With r2SCAN meta-GGA, we obtain for AgBi2CuO2S2 [P-4m2, No. 115] an E_hull of 38 meV/atom, an E_coh of 3.57 eV per atom, a volumetric mass density of 8.37 g/cm3 and a SOC-corrected formation energy of -0.590 eV per atom.

With r2SCAN meta-GGA, we obtain for Cs2EuF5 [C2/m] an E_hull of 2 meV/atom, an E_coh of 4.46 eV per atom and a volumetric mass density of 4.89 g/cm3.